## ScAlO3 (space group Cc)
BLYP results
electron band mass: 0.67 m_e

## Zn2Mg5O7 (space group C2/m), uniaxially strained by +3% along [010]
r2SCAN+D4 results
electron band mass: 0.33 m_e

## Pt3RbCsS4 (space group Cmcm)
DFT-r2SCAN results
electron band mass: 1.01 m_e

## ScAl2N3 (space group P3m1), +4.5% uniaxial deformation along [1-100], cell otherwise fixed
vdW-DF2 results
electron band mass: 0.82 m_e

## MnPS3 (space group C2/m)
DFT (LDA) results
electron band mass: 2.08 m_e

## YGe2NbO8 (space group I-4)
DFT (LDA) results
electron band mass: 2.10 m_e

## SrO (space group P4/nmm)
DFT-r2SCAN results
electron band mass: 0.40 m_e
expt.: SrO (Fm-3m): electron mass = 0.77 m_e (polaron, Hall mobility)

## CdZn5S4Se2 (space group P3m1), -0.8% uniaxial strain along [1-100]
DFT-PBE results
electron band mass: 0.13 m_e

## Bi2Ba2O5 (space group P21/c), -2.4% equibiaxial strain in (001)
DFT-PBE results
electron band mass: 0.72 m_e

## Li2NaF3 (space group I4/mmm), +2% uniaxial deformation along [001], cell otherwise fixed
DFT-PBE results
electron band mass: 0.71 m_e

## anatase (TiO2), +1.6% equibiaxial strain in (100)
mBJ results
electron band mass: 0.88 m_e
expt.: unstrained TiO2 (anatase, I41/amd): electron mass = 1 m_e (approximate)

## MnVBa3O8 (space group R3m)
LDA+U results
electron band mass: 1.84 m_e

## HfSn2GeO8 (space group Cm)
rSCAN results
electron band mass: 0.33 m_e

## InI, 2D slab, uniaxial strain of +1% in the sheet plane, transverse to the shortest primitive vector
DFT (LDA) results
electron band mass: 0.20 m_e

## 2H-WS2 (space group P63/mmc)
r2SCAN+D3(BJ) results
electron band mass: 0.53 m_e

## La2Ba3S6 (space group I4/mmm)
DFT-PBEsol results
electron band mass: 0.45 m_e

## InYSc8N10 (space group P-1)
DFT-PBE results
remark: doubtful
electron band mass: 0.31 m_e

## TiPbSr2O6 (space group I4/m)
mBJ results
electron band mass: 0.41 m_e

## half-Heusler TaFeSb (space group F-43m), +1% biaxial strain in the (001) plane
DFT (LDA) results
remark: doubtful
electron band mass: 0.33 m_e

## HfGeO4 (space group P-4m2), at 8 GPa
DFT-PBE results
electron band mass: 0.26 m_e

## CsGeIBr2 (space group P4/mmm)
DFT-PBE results
electron band mass: 0.10 m_e

## BAs (space group P-6m2)
GFN1-xTB (tight binding) results
remark: doubtful
electron band mass: 0.74 m_e

## Ga3LuO6 (space group Cm), +2.4% equibiaxial strain in (010)
DFT-PBE results
electron band mass: 0.26 m_e

## ScSbSe2Te, 2D slab
DFT-PBEsol results
electron band mass: 0.16 m_e